DFT results

At the GGA-PBE level, NbSeTe (P-6m2) (remark: doubtful) shows a density of states within about 0.4 eV of the Fermi energy of 0.807 states/eV per atom.
According to GGA-PBEsol, the (100) face of tungsten rhenium cobalt phosphide (WReCo$_2$P$_2$) (Pmn2$_1$) (t$_{film}$ = 5.7 Å) (remark: doubtful: it includes the strain energy of another functional's geometry) has a γ$_{surf}$ of 2.68 J m⁻².
According to r²SCAN, a neutral Ta-on-W antisite in TaWSi4 (Cmmm) (36-atom cell) has a density of states within about 0.4 eV of the Fermi energy of 0.227 states/eV per atom.
At the HSE06@PBE level, an atomically thin sheet of Ge$_2$SeTe (Pmc2$_1$) (3-layer-thick film) (remark: doubtful: the cells may differ in a second way, such as a distortion that only some of them made, so their differences needn't come from the stated change) shows an E$_{vac}$ − E$_{CBM}$ of 3.45 eV.
At the WC level, the (110) face of yttrium lutetium nitride (YLuN$_2$) (P4/mmm) (t$_{film}$ = 9.5 Å) (remark: doubtful: it includes the strain energy of another functional's geometry) shows a γ$_{surf}$ of 1.14 J m⁻².
At the revPBE level, Al$_2$GeSiO$_7$(010) (Cm) (t$_{film}$ = 11.8 Å) shows an IP of 6.97 eV.
According to GGA-PBEsol, neutral interstitial H (H$_\text{i}$) in lead titanium niobium oxide (Pb$_2$TiNbO$_6$) (P4/mmm) (30 atoms per supercell) has a maximum change in position of a host atom of 0.550 Å.
According to GGA-PBE, GaAl$_5$As$_2$P$_4$ (Pm) has an average bond length from As to its 4 closest atoms of 2.467 Å and an average bond length from P to its 4 closest atoms of 2.392 Å.
At the GGA-PBE level, an O substitutional on N (O$_\text{N}$) (next to 3 Ti and 3 Zr) in zirconium titanium nitride (ZrTiN$_2$) (R-3m) (1 of 16 replaced) shows a density of states within about 0.4 eV of the Fermi energy of 0.382 states/eV per atom.
According to GGA-PBEsol, an atomically thin sheet of hafnium zirconium selenide (Hf$_2$ZrSe$_6$) has an E$_{vac}$ − E$_{CBM}$ of 5.11 eV.
At the revTPSS level, vanadium niobium carbide (VNbC$_2$) (P-6) shows a density of states within about 0.4 eV of the Fermi energy of 0.503 states/eV per atom.
At the revTPSS level, a neutral Hf vacancy (V$_\text{Hf}$) in magnesium hafnium oxide (MgHfO$_3$) (R3c) (40-atom supercell, elemental reference states) (remark: doubtful: it includes the strain energy of another functional's geometry) shows a defect formation enthalpy ΔH$_f$ of 16.60 eV.